[ωB97M-V//ωB97X-D3(BJ)] the gas-phase dissociative electron attachment e⁻ + Se(iPr)Cl → Se(iPr)⁻ + Cl (remark: not checked against measurements): thermochemical threshold energy at 0 K = 0.90 eV